DFT results

crystal  system  functional  remark  result
α-cristobalite SiO2(101) at a hydroxyl coverage of 4.9 nm⁻² (one OH per silanol Si)  reaction Sn-O-H* + ZnEt2 → Sn-O-ZnEt* + C2H6 (next cycle's ligand exchange; following O-H* + SnCl4 → O-SnCl3* + HCl and then O-SnCl3* + H2O → O-SnCl2(OH)* + HCl and then O-SnCl2(OH)* + H2O → O-SnCl(OH)2* + HCl and then O-SnCl(OH)2* + H2O → O-Sn(OH)3* + HCl; the grafted Sn is bonded to one O and one OH of the surface), A_cell = 1.63 nm²  transition-state theory on r2SCAN+rVV10  this method missed its lab check on barriers; the starting surface has a lower form  lg(r/s⁻¹) per vacant site for reaction from the gas phase at 100 °C and 1 Torr 3.8; lg(r/s⁻¹) per vacant site for reaction from the gas phase at 200 °C and 1 Torr 3.2; lg(r/s⁻¹) per vacant site for reaction from the gas phase at 300 °C and 1 Torr 2.8; lg(r/s⁻¹) per vacant site for reaction from the gas phase at 400 °C and 1 Torr 2.6; log10 k for the surface reaction of the adsorbed reactant (k in s⁻¹, 100 °C) 5.2; log10 k for the surface reaction of the adsorbed reactant (k in s⁻¹, 200 °C) 6.8
dimerized Si(100)-(2×1) with one terminal Si-H bond per dimer atom  etch step (*Si)2SiI2 + HI(g) → (*Si)SiI3 + *SiH (HI breaking the Si-Si back bond; once the site has reacted with 1 HI), A_cell = 1.18 nm²  transition-state theory on rev-vdW-DF2//r2SCAN+rVV10  r2SCAN+rVV10 missed its lab check on barriers  log10 of the rate of passage through the TS in s⁻¹ per free site from the gas-phase reactant at 1 Torr and 25 °C -12.7; log10 of the rate of passage through the TS in s⁻¹ per free site from the gas-phase reactant at 1 Torr and 250 °C -6.0; log10 of the rate of passage through the TS in s⁻¹ per free site from the gas-phase reactant at 1 Torr and 600 °C -2.3; log₁₀ of the surface reaction rate constant k (s⁻¹) from the adsorbed state at 25 °C -6.7; log₁₀ of the surface reaction rate constant k (s⁻¹) from the adsorbed state at 250 °C 1.4